Simulation summary

EAM (force field) gives the hexagonal AlPdMg2(0001) surface in P6_3/mmc (4.3 Å film) a surface energy γ of 0.56 J/m^2.
WC gives the (110) surface of MoCoGa in F-43m (7.9 Å film) (remark: doubtful: it includes the strain energy of another functional's geometry) a surface energy γ of 2.69 J/m^2.
PET-OMat-S (machine-learned potential) gives the rhombohedral AgV3S6(11-20) surface in R-3 (10.9 Å film) (remark: doubtful: the cells may differ in a second way, such as a distortion that only some of them made, so their differences needn't come from the stated change) a surface energy γ of 0.17 J/m^2.
DFT-PBEsol gives the rhombohedral NiPd2Co4(11-20) surface in R3m (6.4 Å film) a surface energy γ of 2.20 J/m^2.
DFT-r2SCAN predicts that the tetragonal Al5AgTi4(1 1 0) surface in P4/mmm (8.0 Å film) has a surface energy γ of 1.69 J/m^2.
DFT-HSE06 predicts that the trigonal BiMgBaH(11-20) surface in P3m1 (4.8 Å film) has a surface energy γ of 0.59 J/m^2.
LAK gives the trigonal Cd2MgSe3(10-10) surface in P-3m1 (13.7 Å film) (remark: doubtful: it includes the strain energy of another functional's geometry) a surface energy γ of 0.55 J/m^2.
DFT-r2SCAN gives the rhombohedral Y3MgN(10-10) surface in R-3c (5.9 Å film) a surface energy γ of 1.21 J/m^2.
DFT-PBEsol predicts that the cubic Bi3Ba(3 1 1) surface in Pm-3m (6.1 Å film) has a surface energy γ of 0.47 J/m^2.
DFT-HSE06 predicts that the monoclinic In3Au6Sb2(0 0 1) surface in P2_1/c (4.9 Å film) (remark: doubtful: it includes the strain energy of another functional's geometry) has a surface energy γ of 0.45 J/m^2.
DFT-HSE06 gives the orthorhombic Mo3Ti(0 1 0) surface in Cmmm (4.5 Å film) (remark: doubtful: it includes the strain energy of another functional's geometry) a surface energy γ of 2.86 J/m^2.
SG4 gives the monoclinic HgK2Te2(0 1 0) surface in C2/m (7.0 Å film) (remark: doubtful: it includes the strain energy of another functional's geometry) a surface energy γ of 0.09 J/m^2.
r2SCAN+SOC gives the tetragonal Pt8Sb(1 0 0) surface in I4/mmm (8.4 Å film) (remark: doubtful: it includes the strain energy of another functional's geometry) a surface energy γ of 1.88 J/m^2.
CHGNet 0.3.0 (machine-learned potential) predicts that the orthorhombic GaTi3(1 0 0) surface in Pmmn (4.6 Å film) has a surface energy γ of 1.13 J/m^2.
DFT-PBEsol predicts that the (100) surface of TiNiGeSi in Pmn21 (7.7 Å film) has a surface energy γ of 1.39 J/m^2.
DFT-r2SCAN gives the monoclinic Mo7W5(1 0 0) surface in C2/m (6.7 Å film) a surface energy γ of 3.34 J/m^2.
DFT-r2SCAN gives the orthorhombic MgSrGe(0 0 1) surface in Pnma (16.9 Å film) a surface energy γ of 0.77 J/m^2.
DFT-r2SCAN gives the monoclinic AlCu2Co(0 1 0) surface in C2/m (5.4 Å film) a surface energy γ of 1.97 J/m^2.
DFT-r2SCAN gives the (11-20) surface of Au2GeSb in R-3m (4.0 Å film) a surface energy γ of 0.64 J/m^2.
HISS+SOC gives the monoclinic TiY5N6(0 1 0) surface in C2/m (5.0 Å film) (remark: doubtful: it includes the strain energy of another functional's geometry) a surface energy γ of 2.51 J/m^2.
DFT-r2SCAN predicts that the hexagonal TaAs(10-10) surface in P6_3/mmc (8.7 Å film) has a surface energy γ of 1.58 J/m^2.
rev-vdW-DF2 gives the orthorhombic InPt4(0 0 1) surface in Imma (6.9 Å film) (remark: doubtful: it includes the strain energy of another functional's geometry) a surface energy γ of 1.98 J/m^2.
HISS predicts that the orthorhombic Ga2Co(0 0 1) surface in Cmcm (17.2 Å film) (remark: doubtful: it includes the strain energy of another functional's geometry) has a surface energy γ of 1.46 J/m^2.
WC gives the monoclinic In3Ag7(1 0 0) surface in C2/m (14.6 Å film) (remark: doubtful: it includes the strain energy of another functional's geometry) a surface energy γ of 1.02 J/m^2.